We ran PBEsol on TiWO4 (space group No. 65) and found that its mean density of states in a window of roughly ±0.2 eV centred on E_F is 0.587 states/eV per atom.
When 1T-platinum ditelluride is calculated with r²SCAN+SOC, the mean density of states in a window of roughly ±0.2 eV centred on E_F is 0.399 states/eV per atom.
We ran LDA on the (10-10) surface of ZrN (space group P63/mmc) (5.5 Å film) and found that its mean density of states in a window of roughly ±0.2 eV centred on E_F is 0.459 states/eV per atom.
We ran PBEsol on the (10-10) face of Cu2Ag (space group No. 164) (d_slab = 7.0 Å) (remark: doubtful: the k-mesh, or the interpolation on it, may be too coarse) and found that its mean density of states in a window of roughly ±0.2 eV centred on E_F is 0.287 states/eV per atom.
We ran PBEsol on the (110) face of Co2BeSi (space group No. 225) (d_slab = 3.8 Å) and found that its mean density of states in a window of roughly ±0.2 eV centred on E_F is 0.893 states/eV per atom.
We ran PBE on the (110) face of monoclinic tungsten diphosphide (d_slab = 8.7 Å) and found that its mean density of states in a window of roughly ±0.2 eV centred on E_F is 0.474 states/eV per atom.
We ran PBE+D3(BJ) on a 2D sheet of HfTe2 (hafnium(IV) telluride) (space group No. 186) (1L nanosheet) and found that its mean density of states in a window of roughly ±0.2 eV centred on E_F is 0.290 states/eV per atom.
When a (110)-oriented film of RuAl (ruthenium monoaluminide) (with a thickness of about 8 Å) is calculated with PBE, the mean density of states in a window of roughly ±0.2 eV centred on E_F is 0.876 states/eV per atom.
We ran WC on a (100)-oriented film of Mo2W3 (around 13 Å thick, {211} surface in the parent cubic setting, substitutional Nb on the outermost W sites) and found that its mean density of states in a window of roughly ±0.2 eV centred on E_F is 0.773 states/eV per atom.
We ran PBE on a (010)-oriented film of FeCo (≈12-Å-thick layer, film plane {110} in the underlying cubic frame) and found that its mean density of states in a window of roughly ±0.2 eV centred on E_F is 0.913 states/eV per atom, its spin polarization near E_F is -62.76 % and its maximum site-projected spin moment is 2.815 Bohr magnetons.
We ran PBE on the (001) face of Ni (nickel) (d_slab = 10.5 Å) and found that its mean density of states in a window of roughly ±0.2 eV centred on E_F is 1.692 states/eV per atom, its spin polarization near E_F is -80.07 % and its maximum site-projected spin moment is 0.743 Bohr magnetons.
When the (001) face of NiCo2Si6 (space group No. 71) (d_slab = 11.2 Å) is calculated with PBE, the mean density of states in a window of roughly ±0.2 eV centred on E_F is 0.448 states/eV per atom.
When CuNiSb2 (space group No. 164) is calculated with LDA, the mean density of states in a window of roughly ±0.2 eV centred on E_F is 0.383 states/eV per atom and the ⟨v_F⟩ is 7.344 10⁵ m/s.
We ran PBE on a (001) film of TiGe2 (about 11 Å thick, with Nb for the outermost Ti) and found that its mean density of states in a window of roughly ±0.2 eV centred on E_F is 0.833 states/eV per atom.
We ran r²SCAN on the (001) face of Pd2TeS3 (space group No. 4) (d_slab = 18.6 Å) (remark: doubtful: the cells may differ in a second way, such as a distortion that only some of them made, so their differences needn't come from the stated change) and found that its mean density of states in a window of roughly ±0.2 eV centred on E_F is 0.326 states/eV per atom.
When the (110) face of GeNiSi (space group No. 216) (d_slab = 9.9 Å) is calculated with PBE, the mean density of states in a window of roughly ±0.2 eV centred on E_F is 0.353 states/eV per atom.